Crystal, Symmetry, Case, observed, Theory, Remark, Result
ditantalum silicide, Pnma, -, "Ta2Si (tetragonal, I4/mcm): formation enthalpy = -30.7 kcal/mol, or -0.444 eV/atom", r²SCAN, -, formation energy per atom -0.58 eV atom⁻¹
ZrNi3Ge2, Pnma, -, -, r²SCAN, -, shear modulus μ 52 GPa; Young's modulus of elasticity 140 GPa
Ni8MnMg3, R3m, -, -, r²SCAN, -, formation energy per atom -0.16 eV atom⁻¹
PtSi3P2, P1, -, -, Boltzmann equation in r²SCAN, -, "fractional contribution of intermode tunnelling to κph at T = 300 K from the phonon Boltzmann equation in r2SCAN 0.20 %; ratio of largest to smallest principal lattice thermal conductivity at 300 K from the phonon Boltzmann equation at the r²SCAN level 1.19; smallest eigenvalue of the κL tensor at 300 K (r2SCAN-BTE) 25.43 W/(m K); r2SCAN BTE mode-averaged phonon linewidth normalized by frequency at 300 K 0.34 %; κl,avg (300 K, phonon BTE, r2SCAN) 28.26 W/(m K); r²SCAN κl,avg at T = 300 K and grain size d = 20 nm 3.29 W/(m K)"
ZnNb4Si, P4/mcc, -, -, r²SCAN, -, volume 16.5 Å³ per atom
CrGaMgO4, P4122, -, -, r²SCAN+U, -, shear modulus μ 100 GPa; Young's modulus of elasticity 256 GPa
Bi2Pb2Cd, I4/mmm, -, -, r²SCAN+rVV10, -, magnetic moment per atom 0.00 Bohr magnetons per atom
SnCoSc, Pnma, -, -, r²SCAN, -, "fraction of incident solar radiation absorbed by a flat surface 50 %; light transmittance τv of a layer of thickness 10 nm under daylight illumination 29 %; localized surface plasmon resonance quality factor −ε1/ε2 at 633 nm 0.00; 633 nm reflectivity 46 %; average interband ε2 from 800 to 2500 nm 30.6; volume-normalized absorption cross-section of a small spherical particle in water, averaged over λ = 700–1350 nm 5.6 μm² per μm³"
shandite Tl2Rh3S2, -, -, -, r²SCAN+rVV10, -, magnetic moment per atom 0.00 Bohr magnetons per atom
CuNd3SiS7, P63, -, -, HSE, 4f levels left out, calculated minimum direct band gap 2.70 eV
Ba2MnV2O8(OH), P21/m, -, -, "r²SCAN+U with the gap of HSE06, with independent particles", -, film extinction coefficient at 248 nm 0.20; film n at 248 nm 2.34
MnCrB3, Cmcm, -, -, "r²SCAN, harmonic", -, "r2SCAN frequency of the lowest optical mode at Γ (negative values denote imaginary frequencies) 157 1/cm; r2SCAN frequency of the highest-lying Γ phonon before the LO-TO correction 877 1/cm; lowest phonon frequency at cell-doubling wave vectors from r2SCAN (negative values denote imaginary modes) 88 1/cm; largest imaginary phonon frequency (r2SCAN, given as negative, 0 if none) 0 1/cm; maximum phonon energy ħω_max (r²SCAN) 895 1/cm; r²SCAN mean phonon frequency 465 1/cm"
Bi4O4Se3, Amm2, -, -, HSE06+D3, -, calculated minimum direct band gap 1.73 eV; calculated Eg (with SOC) 0.86 eV; density ρ 9.10 g cm⁻³; formation energy with respect to competing phases 58 meV/atom
Na2HgPb, Cmcm, (112) surface, -, r²SCAN+rVV10, -, specific surface energy 0.48 J m⁻²
Zr3RhO, Cmcm, -, -, r²SCAN, -, density ρ 7.76 g cm⁻³; formation energy with respect to competing phases -8 meV/atom; cohesive energy Ec 6.62 eV atom⁻¹; electronic DOS g(EF) 0.46 per eV per atom
BiAlB2O6, C2, -, -, "MPB, on r²SCAN with the gap of HSE06", -, short-wavelength limit of anomalous group-velocity dispersion in a waveguide 687 nm